DFT results

DD-RSH-CAM gives a Nb-on-Li substitution in ferroelectric TaLiO3 (R3c, #161) (remark: less sure for a partly filled d or f shell) an ε(+4/+3) − E_v of 4.41 eV, an E_c − ε(+4/+3) of 2.13 eV, an ε(+3/+2) − E_v of 5.00 eV, an E_c − ε(+3/+2) of 1.54 eV, an ε(0/-2) − E_v of 5.68 eV and an E_c − ε(0/-2) of 0.86 eV.
r2SCAN-D4//ωB97X-D3(BJ) gives the product complex (PC) for the abstraction RuH2(PF3)4(g) + OH(g) → RuH(PF3)4(g) + H2O(g) (in the doublet electronic state) (remark: not checked against measurements) a ΔH_298 with respect to the isolated reactants of -183.3 kJ/mol.
HSE06-D3(BJ)//r2SCAN+rVV10 predicts that the ligand transfer O* + WOF4 → O-WOF3* + F*, which hands F to a top Zn atom (originally bonded to 3 O) on clean (10-10)-oriented slab of wurtzite ZnO (lateral cell area of 1.34 nm²) (remark: not checked against measurements; a higher saddle may lie on the way) has a forward activation barrier starting from the adsorbed reactant of 0.56 eV, a ΔE_TS (relative to the separated reactants) of -1.97 eV and an activation energy of the reverse reaction of 0.17 eV.
RPBE//rev-vdW-DF2 gives the surface step Ti(C6H6)2* → Ti(C6H6)* + C6H6* on Si-terminated C54-TiSi2(111) with a preadsorbed Cl coverage of 8.8 nm⁻² (simulation cell of 1.82 nm² in the surface plane) (remark: the surface itself rearranges; an adsorbed state may be short-lived; the layer has a lower arrangement that the search missed; the barrier may be far too high, as the path may not begin at the reactant's lowest pose; the layer rearranges into a higher form than its reference, and a lower one may exist; may include a further rebuilding of the surface; DFT didn't follow the whole path) an activation energy from the adsorbed reactant of 0.48 eV.
HSE06 predicts that the Sr-F pair (Sr_Zr–F_O) in monoclinic ZrO2 (P21/c, #14) (charge 0, spin 1/2, on the O site with 3 Zr at a mean 2.09 Å, about C1 symmetry, nucleus: O with 1 O at 2.09 Å and 4 Zr at 2.21 to 2.44 Å, 2.09 Å from the atom with the most spin) (remark: this charge is never the stable one) has a principal component of A(¹⁷O) with the smallest absolute value of -10.9 MHz, an intermediate-magnitude principal value of the ¹⁷O hyperfine tensor of -12.0 MHz, a principal component of A(¹⁷O) with the largest absolute value of -213 MHz and a core-polarization contribution to the ¹⁷O isotropic hyperfine coupling constant of 57.8 MHz.
r2SCAN gives an added carbon atom in amorphous Al60Ti40 (in one cell, at the most stable site, with nearby atoms Al 2.04, Ti 2.06, Ti 2.06, Al 2.08, Ti 2.19, Ti 2.23 Å away) (remark: a learned potential made the glass) an AIM charge of C of -2.55 e, an estimated carbon partial volume v_C of 3.1 Å³, a change in supercell magnetic moment upon C insertion of -1.35 μB and a maximum host-atom displacement (Al atom) of 0.23 Å.
HSE06 gives a Co-on-Si substitution in zincblende SiGe (ordered alloy, -1 charge state, total spin 1, near-Cs symmetry) a total cobalt spin population of 2.26 electrons, a total germanium spin population of -0.24 electrons and a total silicon spin population of -0.02 electrons.
detailed balance with unit sticking on r2SCAN+rVV10//rev-vdW-DF2 predicts that CH3CH(CH3)NCHCH3/NiAl(100) (Al-terminated) (remark: the same calculation in rev-vdW-DF2 missed its lab check on binding energies) has a log10 k_des(200 °C) in s⁻¹ of -8.5, a log10 k_des(300 °C) in s⁻¹ of -3.8 and a log10 k_des(400 °C) in s⁻¹ of -0.5.
PBEsol on HSE06 geometries predicts that interstitial Rh in monoclinic HfO2 (P21/c, #14) (charge 0, spin 1/2, about C1 symmetry, nucleus: Hf with 7 O at 2.04 to 2.35 Å, 2.9 Å from the atom with the most spin) (remark: hardly checked against measurements for such a metal; this charge is never the stable one; the isotropic part lacks core polarization) has an A_iso(¹⁷⁷Hf) of -3.29 MHz and an axial part (A∥ − A_iso)/2 of the ¹⁷⁷Hf hyperfine tensor of -0.16 MHz.
PBEsol predicts that an adsorbed Ti monomer at a type-B step (triangular microfacet) on Ir(111) (remark: the same calculation in r2SCAN+rVV10 missed its lab check on metal adatoms) has an adatom binding energy at the foot of the step, relative to the free atom (negative if bound) of -7.948 eV.
r2SCAN+rVV10 predicts that a vacancy of Pt beside an adatom of H in free-standing monolayer 1T-PtSe2 (remark: depends on the cell's size; the same atoms are lower as another defect; a lower bound, as the guest's own compounds aren't counted; not checked against measurements) has an E^f(q = 0) at the Pt-rich limit, H chemical potential set by gaseous H2 of 3.23 eV and an E^f(q = 0) at the Se-rich limit, H chemical potential set by gaseous H2 of 2.16 eV.
HSE06 on r2SCAN geometries gives the metal atom (of those within 4 Å) whose 1s level changes most at interstitial H (charge +1) in amorphous ternary oxide containing indium and gallium in a mole ratio of 1 to 1 (remark: such values missed their lab check; a learned potential made the glass; some sites include a lasting rearrangement of the glass) an arithmetic mean of the unsigned ⁷¹Ga quadrupole couplings C_Q (eQV_zz/h) at 13 such gallium sites of 17.9 MHz, a minimum absolute ⁷¹Ga quadrupolar coupling constant C_Q among 13 sites where that atom is Ga of 7.3 MHz, a greatest absolute value of e²qQ/h (C_Q) for ⁷¹Ga among 13 such sites occupied by gallium of 30.9 MHz, a 1σ spread of the ⁷¹Ga NQCC (C_Q, absolute value) across 13 Ga-occupied sites of 6.5 MHz, an average absolute C_Q of ⁷¹Ga, 8 sites with 4 O neighbours of 17.8 MHz and an average absolute C_Q of ⁷¹Ga, 5 sites with 5 O neighbours of 18.0 MHz.
r2SCAN gives He migration by the interstitial mechanism in rhombohedral LaAlO3 (R-3c) (path: the lowest for long-range travel, charge 0) (remark: not checked against measurements) a migration energy barrier of 0.93 eV.
r2SCAN+SOC predicts that BePd3 (Cmcm, #63) (remark: not checked against measurements) has a ballistic conductance per unit area across the (001) plane of 0.529 ×10¹⁵ S/m², a ballistic conductance per unit area across the (100) plane of 0.736 ×10¹⁵ S/m², a ballistic conductance per unit area across the (010) plane of 0.561 ×10¹⁵ S/m², a ballistic conductance per unit area across the (110) plane of 0.712 ×10¹⁵ S/m², a ballistic conductance per unit area across the (101) plane of 0.700 ×10¹⁵ S/m² and a ballistic conductance per unit area across the (011) plane of 0.525 ×10¹⁵ S/m².
PBEsol gives P at the coincidence interface of Ir(111) with N-terminated WC-type TaN(0001) (one solute atom per 1.02 nm², matched at 16:13 surface cells, rotated by 13.9°, TaN strained by 2.7% and 2.7%) (remark: the same calculation in r2SCAN missed its lab check; an idealized interface, with no sites tried inside the TaN; the fracture surfaces are metastable) a Rice-Wang ΔW_sep per solute, solute retained on the cleaved TaN surface (< 0 embrittling) of 0.12 eV.
r2SCAN predicts that an In vacancy near the pseudomorphic In0.5Ga0.5As/InP(001) interface (depth 3.7 Å in InP from interface 1, 4 P nearest neighbours) (remark: one site in one model; one charge is only metastable; the defect moves or rebonds away from this site; not converged with the cell's size; the same calculation in HSE06 missed its lab check) has a Fermi level position above the In0.5Ga0.5As VBM where the stable charge state changes between 0 and -1 of 0.49 eV.
r2SCAN gives Au self-diffusion along the Σ5 (001) twist grain boundary in fcc Au (remark: this method missed its lab check; may depend on the cell's width) an energy of formation of an Au self-interstitial of 0.52 eV.
HSE06 band edges on the r2SCAN+rVV10 line-up gives (0001)-oriented wurtzite Al0.67Sc0.33N between shorted (111)-oriented platinum electrodes (8 cation planes, ordered alloy with zigzag chains of the minority cation, fcc Pt strained to the film, abrupt single-domain model, all outermost cations at the top interface replaced by Sc, polarization pointing away from the top interface) (remark: this method missed its lab check) an electron Schottky barrier height with polarization pointing away from the interface of 2.63 eV, an electron SBH at the interface on the head side of the polarization vector of 2.45 eV, a hole barrier height for polarization directed away from the interface of 1.45 eV and a p-type SBH (polarization into the interface) of 1.63 eV.
HSE06 predicts that the H-vacancy pair (H_i–V_C) in diamond (C) (spin-polarized, total moment 1 μB at charge state 0 and 2 μB at charge state -1) (remark: may be a broken-symmetry spin state; such energies were too low in their lab check) has a vertical emission energy for recombination of a conduction band electron with the defect in charge state 0 of 2.83 eV, a vertical photoionization energy for electron emission from charge state -1 of 3.04 eV, a vertical PL energy, valence band hole captured by the defect at q = -1 of 2.25 eV and a vertical optical ionization energy, hole to the valence band, initial charge state 0 of 2.47 eV.
r2SCAN-D4//ωB97X-D3(BJ) predicts that gaseous CoCp(CO)(N2) (name: carbonyl(cyclopentadienyl)(dinitrogen)cobalt) (remark: not checked against measurements; the double hybrid and the other functionals disagree; a ground state's spin is unsure; another form is lower in this method; this method's vertical and adiabatic electronic energies are in an impossible order, so at least one is poor) has an adiabatic electron affinity (AEA) with the anion as a loose complex of fragments of 0.37 eV.
optB88-vdW//rev-vdW-DF2 gives Rh(CH2CHCH2)(CO)2 adsorbed on the Rh(211) surface precovered with 7.5 × 10^14 NH/cm² (simulation cell of 1.07 nm² in the surface plane) (remark: the same calculation in rev-vdW-DF2 missed its lab check on clean surfaces; the layer rearranges into a higher form than its reference, and a lower one may exist) an adsorption energy E_ads (negative = bound) of -2.15 eV and a coverage-induced change in adsorption energy from the clean surface (positive if weaker) of 2.02 eV.
r2SCAN+rVV10 gives planar-constrained hexagonal h-ZnO with 25% of the cations replaced by Mn (fully relaxed Zn36Mn12O48 supercell, one special quasi-random structure) a mean Bader charge on Zn atoms of 1.30 e, a mean Bader charge on Mn atoms of 1.46 e and a mean Bader charge on O atoms of -1.34 e.
RPBE + defect scattering theory gives B on Al's site near Al on Ru's site in AlRu (Pm-3m, #221) (remark: not checked against measurements) a specific residual resistivity (dilute limit) of 10.5 μΩ cm per at.%.
finite-field PBEsol gives those unreacted N-H bonds that were held in place (14 per cell) around the step N-H* + N-Hf(NH2)3* → (N)2Hf(NH2)2* + NH3 (earlier: HfCl4 binds at N-H and loses Cl as HCl, then NH3 replaces the grafted group's Cl with NH2, releasing HCl (three times)) on β-Si3N4(0001) with 6.0 NH2 and 6.0 NH per nm² (1.5 nm² cell) (remark: not checked against measurements; the product may have lower forms; each bond is taken as a local mode) a post-reaction IR intensity summed over their stretching modes, with the field perpendicular to the surface of 97 km/mol.
r2SCAN-D4/SMD//B3LYP-D4 predicts that breaking of the Hf–O bond of cluster Hf(OH)3–OY(OH)2(H2O) (model of doped or mixed HfO2) by H2O2 in water without cleaving the O–O bond of H2O2 (3 additional explicit water molecules, 1 M etchant, pathway in which the metal first binds the incoming group) (remark: this method missed its lab check; includes the metal's uptake of water; the metal may hold too few waters; forms with a further bridge, which can be much lower, were left out) has a free energy of the pre-reaction complex with respect to the isolated reactants at 25 °C of -106.0 kJ/mol, a first transition-state free energy with respect to infinitely separated reactants (hafnium–oxygen bond formation and hydrogen transfer, 25 °C) of -91.1 kJ/mol, a ΔG for forming the first intermediate, with the bond unbroken and a new non-water ligand on the metal, from the separate reactants at 25 °C of -126.6 kJ/mol, a TS2 free energy vs. free reactants (2 H transfers, 25 °C) of -124.7 kJ/mol, a ΔG(separated reactants → Int2) at 25 °C, with the bond still intact and a new ligand other than water on the metal of -139.7 kJ/mol and a Gibbs free energy of TS3 (Hf-O bond cleavage) relative to the separated reactants at 25 °C of -82.1 kJ/mol.
r2SCAN gives oxygen trapped by the zirconium vacancy in ZrN (Fm-3m, #225) (oxygen with 3 Zr and 4 N in its coordination shell) an energy quantum of the softest of the three localised oxygen vibrations with the host held fixed of 58 meV, an O vibrational energy ħω (middle of three modes, frozen host lattice) of 73 meV and a highest vibrational mode energy ħω of O (host atoms fixed) of 73 meV.
r2SCAN+rVV10 predicts that fluorinated anatase TiO2(101) slab with 5.2 terminal F nm⁻² and 5.2 bridging F nm⁻², in which 3.4 O nm⁻² have been exchanged, each for 2 F (lateral cell area of 1.16 nm²) (remark: a rebuilt layer, which a real surface needn't reach) has a vacuum level shift relative to the unmodified surface, referenced to the electrostatic potential deep in the slab of 0.10 eV.
r2SCAN+rVV10 gives the reaction 1/2 Cl2(g) → Cl(surface) on initially bare Co(0001), after adsorbing 4.8 Cl per nm² (0.63 nm² cell) (remark: this method missed its lab check) a mean energy change of the reaction on going from zero to this coverage of -2.67 eV and a mean energy of reaction for raising the coverage from 1.6 per nm² to this value of -2.65 eV.
r2SCAN predicts that Al substituting for Si at the coincidence interface of Si-terminated CoSi2(111) with bcc Ta(110) (minimum-energy site, one solute / 1.22 nm², 5:8 surface supercell match, θ = 24.7°, Ta strains 0.5% and -1.5%) (remark: an idealized interface, with no sites tried inside the Ta) has a r_min(Al–Co) measured from the solute of 2.36 Å, a r_min(Al–Si) measured from the solute of 2.54 Å, a Bader partial charge of the Al impurity atom of 2.20 e and a volume of the Voronoi polyhedron around the Al solute of 13.8 Å³.
DD-PBE0 on HSE06 geometries gives Mg on Ga's site next to Zn on Ga's site in wurtzite GaN (P63mc) (charge -1, spin 1/2, about C1 symmetry, nucleus: N with 3 Ga at 1.92 to 1.94 Å and 1 Zn at 2.01 Å, 3.15 Å from the atom with the most spin) an a_iso(¹⁴N) of 9.93 MHz, a ¹⁴N anisotropic hyperfine constant b (A∥ = a + 2b) of 7.07 MHz, a ¹⁴N nuclear quadrupole coupling constant of 0.67 MHz and an atomic spin population (Voronoi partitioning) of 0.136 electrons.
ωB97X-D3(BJ) gives gaseous Hf(GeH3)(NMe2)3⁻ (doublet, anion of: tris(dimethylamido)(germyl)hafnium) (remark: the ion is at best metastable) a Hf–Ge separation of 2.777 Å, a length of the shortest bond between central Hf and ligand N of 2.081 Å, a largest Hf–N separation between centre and ligand of 2.098 Å, a θ_min(Ge–Hf–N) of 95 degrees, a max. bond angle Ge-Hf-N of 140 degrees and a smallest N–Hf–N bond angle of 100 degrees.
rev-vdW-DF2 predicts that the band of the O-H stretch of hydrogen-bonded OH bonded to Si (2 modes per cell) at the reacting site before the step Hf-O-H* + AlMe3 → Hf-O-AlMe2* + CH4 (earlier: HfCl4 binds at O-H and loses Cl as HCl, then H2O replaces the grafted group's Cl with OH, releasing HCl (three times)) on α-cristobalite SiO2(101) slab bearing 4.9 single silanols (≡Si-OH) per square nanometer of surface (lateral cell size 1.6 nm²) (remark: such values missed their lab check in r2SCAN+rVV10) has an intensity-weighted average harmonic wavenumber of 3206 cm-1.